Computed values

GGA-PBE gives AgP2 (P21/c) a magnetic moment of 0.00 μB per atom.
r²SCAN gives the Rb-Na-Au compound RbNaAu (P4/nmm) a magnetic moment of 0.00 μB per atom.
GGA-PBEsol gives the yttrium zirconium antimonide YZrSb (I4/mmm) a magnetic moment of 0.00 μB per atom.
r²SCAN predicts that Ga2GeSe (I-42d) has a magnetic moment of 0.00 μB per atom.
r²SCAN gives the thulium manganese germanide TmMn4Ge (Cmcm) (remark: 4f moments left out; the magnetic order is undecided) a magnetic moment of 0.00 μB per atom.
r²SCAN gives Mn2TlAsTe (P4mm) a magnetic moment of 0.00 μB per atom.
r²SCAN predicts that LiNiFeO4 (Imma) has a magnetic moment of 0.00 μB per atom.
r2SCAN+rVV10 predicts that the cesium iron tin sulfide CsFeSnS3 (Cmcm) has a magnetic moment of 0.00 μB per atom.
HSEsol predicts that the barium zinc sulfide Ba2ZnS3 (Cmcm) has a magnetic moment of 0.00 μB per atom.
r2SCAN+U gives the potassium manganese oxide K2MnO2 (I4/mmm) a magnetic moment of 0.00 μB per atom.
r2SCAN+rVV10 gives the rubidium copper bromide RbCuBr4 (P21/c) a magnetic moment of 0.00 μB per atom.
r²SCAN predicts that KCl7 (P21/m) has a magnetic moment of 0.00 μB per atom.